formula  symmetry  system  theory  remark  result
the aqueous cleavage of the Ge-O bond of Ge(GeH3)3-OGeH3 (a cluster model of germanium's native oxide) by acid hydrolysis with H3O⁺  -  3 further explicit waters, etchant at 1 mol/L, associative path  ωB97M-V/SMD//B3LYP-D4  this method missed its lab check  ΔG of the reactant complex vs. separated reactants (25 °C) 17.3 kJ/mol; ΔG(INT) vs. separated reactants (adduct, 25 °C) 19.1 kJ/mol; relative Gibbs energy of TS2 (Ge-O cleavage and H transfer, 25 °C, separated reactants = 0) 21.4 kJ/mol; Gibbs free energy of the product complex relative to the separated reactants at 25 °C 18.7 kJ/mol
SiTi  Pnma  interstitial Sn diffusion, b < c < a  PBEsol on r2SCAN geometries  not checked against measurements  migration barrier Em (∥ [100]) 2.24 eV; Em (3D) 2.95 eV; solution energy at the highest saddle point, relative to bulk Sn 7.77 eV; energy of the true interstitial relative to the lowest-energy configuration, in which it occupies a host site 2.47 eV; migration barrier for purely interstitial diffusion, without occupying a host lattice site 0.65 eV
gaseous Ca(O2CH)  -  name: (formato)calcium  binary-encounter-Bethe (BEB) theory on G0W0 levels//ωB97X-D3(BJ)  not checked against measurements  electron energy at the peak of the ionisation cross section 64 eV
amorphous In-Zn oxide (In:Zn = 2:1)  -  O atom (bonded to 2 In and 2 Zn at 2.00 to 2.13 Å), defect-free, quenched sample 8  r2SCAN  such values missed their lab check; a learned potential made the glass  ¹⁷O quadrupole coupling constant (C_Q) -2.62 MHz; electric field gradient asymmetry parameter 0.64
Al(C2H5)3* → Al(C2H5)2* + C2H5* over Al3Sc(111) terminated by Al and Sc, Cl precoverage 6.9 nm⁻²  -  1.16 nm² of surface per periodic cell  r2SCAN+rVV10//rev-vdW-DF2  the same calculation in rev-vdW-DF2 missed its lab check on clean surfaces' barriers; the layer rearranges into a higher form than its reference, and a lower one may exist; it binds differently on the clean surface  transition-state energy relative to that on the clean surface, both referenced to the gas phase 0.75 eV
monoclinic HfO2  P21/c  complex of a substitutional Y impurity at the Hf site and a substitutional Mg impurity at the Hf site, minimum-energy configuration at every charge state  r2SCAN  not checked against measurements  relaxation volume at charge -1, Fermi level at the top of the valence band 8.2 Å^3; trace of the relaxation volume tensor for q = -1, EF at the CBM 7.3 Å^3; strain derivative of the defect formation energy, dE_f/dε, for biaxial tension in the (001) plane, q = -1, EF at the VBM -163 meV/%; dE_f/dε (uniaxial stress ∥ [100], tensile ε > 0, q = -1, EF = E_VBM) -149 meV/%
HfO4Zr  P21  substitutional Pt impurity at the Zr site, alloy with ordered site occupancies  DD-RSH-CAM  a further charge may be stable  lowest thermodynamically stable charge state -4 e
decomposition of adsorbed SiI3N(CH3)2 to adsorbed SiI2N(CH3)2 and adsorbed I on silicon-terminated HfSi(210) (indexed with b < c < a)  -  -  optB88-vdW//rev-vdW-DF2  not checked against measurements; an adsorbate has partly split  reaction energy at infinite separation of the adsorbed species -1.16 eV